Simulation summary

With MGGAC, we obtain for In4S4TeSe (C2/m) a m_e* of 0.80 mₑ.
With PBEsol, we obtain for SnGaInSrO6 (R3) a m_e* of 0.22 mₑ.
With PBEsol, we obtain for the copper magnesium gallium sulfide CuMg2GaS4 (I-4) a m_e* of 0.21 mₑ.
With OFR2, we obtain for ZnCd3S2Te2 (Pmm2) a m_e* of 0.10 mₑ.
With HISS+SOC, we obtain for In4Ge2TeS (I-4) a m_e* of 0.05 mₑ.
Calculations on Al5P2AsSb2 (R3m) with r2SCAN yield a m_e* of 0.36 mₑ.
With BLYP, we obtain for the sodium cadmium selenide Na2CdSe2 (P3m1) a m_e* of 0.11 mₑ.
Calculations on the sodium manganese tin chloride Na2MnSnCl6 (R3) with HISS (remark: doubtful) yield a m_e* of 0.94 mₑ.
Calculations on digallium pentatelluride (Cmc2_1) with HSE06+D3(BJ) (remark: doubtful) yield a m_e* of 0.27 mₑ.
With HISS, we obtain for the copper cadmium gallium sulfide CuCd2GaS4 (I-4) a m_e* of 0.19 mₑ.
With PBEsol, we obtain for Mg5S4Se (C2/m) (remark: doubtful) a m_e* of 0.33 mₑ.
With r2SCAN, we obtain for the lithium yttrium rhodium arsenide LiYRhAs (F-43m) a m_e* of 0.65 mₑ.
With mBEEF, we obtain for the strontium cadmium lead sulfide Sr2CdPbS4 (P2/m) a m_e* of 0.32 mₑ.
Calculations on the cesium potassium sodium telluride CsKNa2Te2 (P4mm) with MS0 yield a m_e* of 0.27 mₑ.
With AM05, we obtain for SnAlNaTe3Se (P1) a m_e* of 0.56 mₑ.
Calculations on CsCdHgGaSe4 (C2) with r2SCAN yield a m_e* of 0.24 mₑ.